First-principles data

| formula | space group | system | theory | computed band gap [eV] | observed |
|---|---|---|---|---|---|
| c-AsB | - | -1% uniaxial strain parallel to [001] | DSH | 1.7 | unstrained AsB (zincblende, F-43m): band gap 1.82 eV |
| BCNi4 | P4/mmm | at the lattice parameters of Ag4BC | PBEsol+DMFT | 0.0 | - |
| C5Si2Ta2Zr | P3m1 | - | PBEsol | 0.0 | - |
| BiS2Tl | R-3m | - | r2SCANh | 1.1 | band gap 0.4 eV |
| As3In7N3Sb | Imm2 | -2.4% uniaxial deformation along [001], cell otherwise fixed | HSE06 | 0.0 | - |
| GaLa3Zn2 | P4/mmm | - | TM | 0.0 | - |
| B2Co | P63/mmc | at the lattice parameters of RuB2 | HSEsol | 0.0 | - |
| Ag2AuNaS2 | C2/m | - | HSE12 | 2.8 | - |
| AuLa3S6 | P-1 | - | rMGGAC | 1.3 | - |
| AlO6Sb2Sc | R3m | +2.25% shear deformation between [1-100] and [0001] | HSE06 | 4.4 | - |
| BrCl2Tl | Cm | 4.5 GPa | rVV10 | 1.2 | - |
| BiCd2O6Y | R3 | - | M05-2X | 5.9 | - |
| CoIn4 | I4/m | at the lattice parameters of Mg4Co | AM05 | 0.0 | - |
| Cd2HgTe4Zn | P3m1 | - | HSE06 | 1.0 | - |
| Cu2GeTe4Zn | I-42m | - | HSE06 | 0.5 | - |
| Cl3CsPb | I4/mcm | - | GLLB-SC | 4.0 | - |
| BaHInSi | P3m1 | - | PBEsol | 0.5 | - |
| Fr2PI4Br | I4mm | - | PBEsol | 1.8 | - |
| Ba2GeSe4 | P21/m | - | HSE06 | 2.5 | - |
| CuFSrTe | P4/nmm | -1.2% uniaxial strain parallel to [100] | r2SCANh | 2.5 | - |
| Y6AlGaN2 | Fm-3m | - | r²SCAN | 0.0 | - |
| AlNO4 | I-4 | - | r2SCAN+D4 | 6.7 | - |
| Ge3Ru2Si | P3m1 | - | HSE06 | 0.0 | - |
| PdPt2Se3Te3 | R3 | - | r2SCAN+rVV10+SOC | 0.0 | - |